Simulation summary

formula & case & method & remark & result \\
\hline
InGaZnO$_{4}$ (amorphous, low density, 4.75 g/cm³) & O atom (bonded to 1 In and 2 Zn at 1.80 to 2.12 Å), undefected host, quenched structure no. 7 & HSE06 on r2SCAN geometries & such values missed their lab check; a learned potential made the glass; the sign means little, as η is near 1 & ¹⁷O quadrupolar coupling constant C_Q 5.23 MHz \\
α-quartz SiO$_{2}$(0001) with a geminal silanol density of 9.7 nm⁻² & etch step (*O)2Si(OH)2 + H2O(g) + NH3(g) → (*O)Si(OH)3 + *OH + NH3(g) (H2O breaking the Si-O back bond, with NH3 as the proton's relay), 1.44 nm² surface cell & r2SCAN+rVV10 & - & change in outward dipole moment per cell after the reaction step and removal of any gaseous product, relative to the surface before the step 0.15 e Å \\